Calculated properties

Formula	Symmetry	System	Method	Remark	Result
wurtzite AlN with 4.17% Nd on the cation sublattice	-	zero pressure, single Al46Nd2N48 SQS realization, uniform (no nucleation or domain walls) switching through the layered hexagonal structure	r²SCAN+rVV10	4f levels left out	V‡ per cation site 20.22 Å^3; saddle-point c/a ratio 1.273; theoretical Eg (at the transition state) 3.56 eV
O vacancy with added H near the interface of amorphous Al2O3 on β-Ga2O3(-201)	-	in the amorphous Al2O3, 3.1 Å away from interface 1	TASK	one site in one model; one charge is only metastable; the passivant doesn't stay bonded at the defect; the same calculation in HSE06 missed its lab check	Fermi-level position of the +2/+1 charge-state crossover above the β-Ga2O3 VBM -0.14 eV
GaAs	-	substitutional mercury on the gallium site (Hg_Ga), ground-state structure at each charge state q	HSE06	-	defect relaxation volume in charge state -1 at EF = E_VBM 9.6 Å^3; relaxation volume in charge state -1 with the Fermi level at the conduction band minimum -9.2 Å^3; strain derivative of the defect formation energy, dE_f/dε, for biaxial tension in the (001) plane, q = -1, EF at the VBM -49 meV/%; formation energy change per unit tensile strain under [110] uniaxial stress, q = -1, EF at the valence band maximum -24 meV/%
otherwise H-terminated Si(110)	-	reaction Ga(CH3)2* + H* → GaCH3* + CH4(g) (elimination from an adsorbed fragment; the group's CH3 leaves with the other site's H) at two bonded surface atoms (Ge-Ga(CH3)2 and Ge-H), computational cell spanning 1.25 nm^2	transition-state theory on RPBE//r²SCAN+rVV10	not checked against measurements	decadic logarithm of the unimolecular rate constant in s⁻¹ for barrier crossing at 400 °C 0.2; decadic logarithm of the unimolecular rate constant in s⁻¹ for barrier crossing at 600 °C 3.1; decadic logarithm of the unimolecular rate constant in s⁻¹ for barrier crossing at 800 °C 4.9; decadic logarithm of the unimolecular rate constant in s⁻¹ for barrier crossing at 1000 °C 6.2
reaction Ru(C6H6)(tmm)* → Ru(tmm)* + C6H6* on Ru(0001) precovered with 7.5 CO per nm²	-	1.59 nm² cell, tmm: trimethylenemethane	harmonic transition-state theory on RPBE//rev-vdW-DF2	any barrier to entering the layer is left out; DFT didn't follow the whole path; may be too fast, as any rise to the separated fragments isn't counted	base-10 logarithm of the reaction probability per incident gas molecule at 300 °C, if not blocked by the layer -24.5
CO2 adsorbed on Al/Co-terminated CoAl(110) precovered with 6.6 CO per nm²	-	0.91 nm² cell	rev-vdW-DF2	this method missed its lab check on clean surfaces; the layer rearranges into a higher form than its reference, and a lower one may exist	adsorption energy ΔE_ads (exothermic negative) -0.65 eV; coverage-induced change in adsorption energy from the clean surface (positive if weaker) 0.25 eV
gallium zinc oxide (amorphous, 1 Ga per 1 Zn)	-	O atom (neighbours Ga at 1.90 Å (which has 4 O), Ga at 1.93 Å (3 O), Zn at 2.06 Å (4 O), Zn at 2.20 Å (4 O); 2.77 Å from the defect) at an O vacancy holding one H (charge +1; as H on metal; the missing O was bonded to 2 Ga and 1 Zn; nearest metals Ga at 1.8 Å, Ga at 2.7 Å, Zn at 3.0 Å, Zn at 3.5 Å and Ga at 3.6 Å)	HSE06 on r²SCAN geometries	such values missed their lab check; a learned potential made the glass; the sign means little, as η is near 1	electric quadrupole coupling constant C_Q of the O-17 nucleus -1.90 MHz; asymmetry ηQ of the quadrupole coupling tensor 0.76
non-crystalline LaAlO3	-	reaction Al-O + HF → Al-F + H-O of one molecule with one Al-O bond, at one 1.78 Å bond picked for a low transition state, with the attacked Al bonded to 4 O, and the leaving O to 3 Al and 1 La at angles of 91°, 92° and 175° to the bond, before the molecule comes	r²SCAN+rVV10	a learned potential made the glass	QTAIM charge of the attacked Al center 2.47 e; net atomic charge of the leaving O from Bader analysis -1.65 e
tetragonal TaAs	I41md	freestanding 1.17 nm (001) film, asymmetric slab of 8 atomic layers, ordered N adlayer (8.4 atoms/nm²) on the Ta-terminated top surface, 300 K, transport along the higher-conductivity in-plane <100> direction	r2SCAN	not checked against measurements	ballistic conductance per unit width G/W 5.49 G₀/nm; ballistic conductance per unit area 0.363 ×10¹⁵ S/m²; (G_bal/A)/(G_bal/A)_bulk 8.89; conductivity relative to bulk at the same constant relaxation time 6.58
hydrolytic cleavage of the Si-C linkage of Si(OH)3-C2H5 by H3O⁺(aq) (cluster model, low-k film as deposited or plasma-treated)	-	3 more waters included explicitly, 1 mol dm⁻³ etchant, proceeds dissociatively	ωB97M-V/C-PCM//B3LYP-D4	this method missed its lab check; probably too high, as the hydronium must stay beside the bond	largest free energy barrier at 25 °C measured from the reactants or any preceding minimum 166.8 kJ mol⁻¹; lg(k/s⁻¹) per bond from Eyring theory at 25 °C and c(etchant) = 1 mol/L -16.4
AlN	-	beryllium-hafnium pair (Be_Al–Hf_Al), charge -1, spin 1/2, about C1 symmetry, nucleus: Al with 4 N at 1.88 to 1.92 Å, 3.0 Å from the atom with the most spin	HSE06	the isotropic part lacks core polarization	aluminum-27 A-tensor principal value closest to zero -3.59 MHz; principal ²⁷Al hyperfine coupling of second-largest magnitude -3.62 MHz; largest-magnitude principal component of A(²⁷Al) 15.3 MHz
RhSi	Pnma	Fe migration by the vacancy mechanism, on Rh's site, paired with a vacancy of Rh, axes b < a < c	r2SCAN	not checked against measurements	solute–vacancy binding energy (positive = attractive) 0.20 eV
W(C2H5)F(a) → WF(a) + C2H5(a) on the tungsten (110) surface	-	-	r²SCAN+rVV10//rev-vdW-DF2	this method puts whole depositions too far uphill	reaction energy at infinite separation of the adsorbed species -0.18 eV
O vacancy close to the o-HfO2(100)/a-SiO2 heterointerface	-	0.3 Å into the orthorhombic HfO2 from interface 2, total charge +1, reaction: H in the O vacancy → the vacancy + H on a nearby anion	r²SCAN + transition-state theory with a kT/h prefactor	one path at one site in one model; not checked against measurements	common logarithm of the forward rate coefficient in s⁻¹, with zero-point correction, at 125 °C -14.7; common logarithm of the forward rate coefficient in s⁻¹, with zero-point correction, at 400 °C -3.2; log10 of the ZPE-corrected reverse rate constant in s⁻¹ at 125 °C 0.3; log10 of the ZPE-corrected reverse rate constant in s⁻¹ at 400 °C 5.7
R-type GaS bilayer shifted halfway from AbbA BccB to AbbA CaaC stacking	-	biaxial strain of +2%, stacking sequence read from the bottom up, capital letters denote anions	rev-vdW-DF2	not checked against measurements	energy difference ΔE from the AbbA BccB stacking order 15.06 meV per unit cell; interlayer distance between facing atomic planes 3.217 Å
4H-SiC	P63mc	carbon-titanium pair (C_Si–Ti_Si), 4H polytype, charge -1, spin 1/2, on the quasi-cubic site of Si and the quasi-cubic site of Si, about C1 symmetry, nucleus: Ti with 4 C at 2.05 to 2.10 Å, part of the defect and with the most spin	HSE06	transition-metal guests' couplings missed their lab check; the orbital term is left out, and may be large	axial component of the ⁴⁷Ti hyperfine tensor, (A∥ − a_iso)/2 -12.1 MHz